LuScAlN3 in Imm2, (010) surface, 4.5 Å film | DFT-LDA | E$_{vac}$ − E$_{CBM}$: 2.75 eV
tetragonal Hf$_{3}$ZrSi$_{4}$S$_{4}$ in I4mm | RPBE | atomic volume: 17.2 A^3/atom
tetragonal Si$_{2}$CGe in P$\bar{4}$m2, neutral antisite Ge on the Si sublattice (GeSi) (next to 2 C), simulation box of 32 atoms | DFT (PBEsol) | density of electronic states g(E) within roughly 0.4 eV on either side of the Fermi level: 0.142 states/eV per atom
orthorhombic Na$_{2}$S in Pnma, (0 1 0) slab, 4.3 Å thick layer | DFT (PBE) | ionization potential: 3.19 eV
monoclinic Ti$_{8}$Si$_{7}$Ge in P2/m, neutral Ti-site vacancy (VTi) (site 2 of 4), 32 atoms per supercell, pure elements as reference | DFT (PBEsol) | formation energy E$_{f}$: 1.68 eV
monoclinic PdTa$_{2}$S$_{4}$Se$_{2}$ in C2/m, atomically thin sheet, thickness 1 layer | PBE+D3(BJ) | cleavage energy: 0.52 J m⁻²
rhombohedral La$_{5}$YO$_{9}$ in R3 | DFT (PBEsol) | a: 6.691 angstrom | length of lattice vector c: 17.98 angstrom
orthorhombic CoNi$_{2}$Si$_{6}$ in Immm | r2SCAN+rVV10 | density of electronic states g(E) within roughly 0.4 eV on either side of the Fermi level: 0.134 states/eV per atom